Computed values

At the ωB97M-V//ωB97X-D3(BJ) level, the reaction ZrF$_{4}$(CO)(g) → ZrF$_{3}$(CO)(g) + F(g) (remark: not checked against measurements) shows a BDE(0 K) of 6.51 eV.
According to CCSD(T)//ωB97X-D3(BJ), the gas-phase dissociation BMe2(NHMe) → BMe2 + NHMe (remark: not checked against measurements) has a BDE(0 K) of 5.60 eV.
According to B2GP-PLYP-D3(BJ)//ωB97X-D3(BJ), the gas-phase dissociation SiMe2(NH2) → SiMe(NH2) + CH3 (remark: not checked against measurements) has a BDE(0 K) of 2.07 eV.
According to CCSD(T)//ωB97X-D3(BJ), the reaction FNO$_{2}$(g) → FNO(g) + O(g) (remark: not checked against measurements) has a BDE(0 K) of 2.74 eV.
According to r2SCAN-D4//ωB97X-D3(BJ), the gas-phase dissociation SnH(OMe) → Sn(OMe) + H (remark: not checked against measurements) has a BDE(0 K) of 2.61 eV.
At the B2GP-PLYP-D3(BJ)//ωB97X-D3(BJ) level, the dissociation of gaseous TaCl$_{5}$(AsH$_{3}$) into TaCl$_{5}$ and AsH$_{3}$ (remark: not checked against measurements) shows a BDE(0 K) of 0.67 eV.
At the r2SCAN-D4//ωB97X-D3(BJ) level, the gas-phase dissociation triaz → CH3CHNNNCH(CH3)2 + CH3 (parent molecule: the neutral radical of the 1,3-diisopropyltriazenido ligand) (remark: not checked against measurements) shows a BDE(0 K) of 1.34 eV.
According to PBE0-D3(BJ)//ωB97X-D3(BJ), the reaction MoO$_{2}$Cl$_{2}$(OH$_{2}$)(g) → MoO$_{2}$Cl(OH$_{2}$)(g) + Cl(g) (remark: not checked against measurements) has a BDE(0 K) of 3.53 eV.